Calculated properties

Compound	System	Theory	Remark	Result
Ir(111) with adsorbed OSiO	-	RPBE//rev-vdW-DF2	the same calculation in rev-vdW-DF2 missed its lab check	formation energy referenced to gas-phase H2O, SiH4 and H2 -0.41 eV
aqueous conversion of [Co(S2O3)(H2O)5] (octahedral, quartet, ligand bound by 1 S) to [Co(S2O3)(H2O)4] (octahedral, quartet, ligand bound by 1 S and 1 sulfuryl O)	balanced by liquid water; ligand, in any protonation state: thiosulfate	ωB97M-V/SMD//B3LYP-D4 with no outer waters	not checked against measurements	standard Gibbs free energy change at 25 °C -0.3 kJ/mol